GFN1-xTB (tight binding) run on WSSe, Sb dopant on a W site (next to 4 S and 2 Se) in a sheet, 12.5% Sb (remark: doubtful) finished: theoretical width of the largest electronic gap close to EF = 0.587 eV
HSE06 run on L12 Ni3Ge, Pb dopant on a Ge site, 1 in 8 finished: mean density of states in a window of roughly ±0.4 eV centred on EF = 0.465 states/eV per atom
vdW-DF2 run on WMoS2SeTe [P3m1] finished: theoretical energy gap between occupied and unoccupied states = 0.000 eV
HISS run on tantalum disilicide [P3212], Ru dopant on a Si site, 1 in 18 finished: mean density of states in a window of roughly ±0.4 eV centred on EF = 0.278 states/eV per atom
PBEsol run on AgCuSr2Ba2Sb2 [P-4m2] finished: median energy of optical transitions = 0.694 eV, ΔH_mix relative to BaSrAgSb (F-43m) and BaSrCuSb (F-43m) = 0.599 meV atom⁻¹
LDA run on CrInO2 [R-3m], (11-20) surface, 4.5 Å film (remark: doubtful: it includes the strain energy of another functional's geometry) finished: E_surf = 1.76 J m⁻²
HSE06 run on AlGa2As3 [C2], (100) surface, 18.0 Å film finished: theoretical Eg^dir = 1.545 eV
sX-LDA run on bismuth niobate [Cmc21] finished: theoretical E_gap = 3.46 eV [expt.: BiNbO4 (phase not stated): band gap 2.6 eV]
HSE06 run on MgCs2Cl4 [I4/mmm], (100) surface, 10.1 Å film finished: E_surf = 0.17 J m⁻²
vdW-DF2 run on ZnSc2Y [P4mm], neutral interstitial H atom, 32-atom cell, from the pure elements (remark: doubtful: it includes the strain energy of another functional's geometry) finished: defect formation enthalpy ΔHf = -1.16 eV
r2SCAN+D3(BJ) run on MgTe [R-3m], sheet, 1 layer finished: E_vac − E_CBM = 2.79 eV
r2SCAN run on Rh9Nb2Sc [P4/mmm] finished: mean density of states in a window of roughly ±0.4 eV centred on EF = 0.756 states/eV per atom